First-principles data

RPBE at r²SCAN's lattice run on HfO2 (space group Pca21), Ti on Hf's site next to interstitial O, charge +2, at a 3-fold site of O, C1 symmetry finished: bond length O-O (the shortest at the defect) = 1.462 Å, bond length O-O (the 2nd shortest at the defect) = 1.494 Å
r²SCAN+rVV10 run on H–Ge(100)(2×1) with one Ge–H bond per dimer atom, O atom (in O2; bonded to O, and to Ge of the surface; one of 2 alike) of reacted O2 (inserted into a surface Ge-Ge bond), surface coverage 0.78 nm⁻² (remark: other products may be lower) finished: bond length O-O = 1.47 Å, bond length O-Ge (to the surface) = 1.83 Å, height above the adsorbate-free surface's top heavy atom = 1.3 Å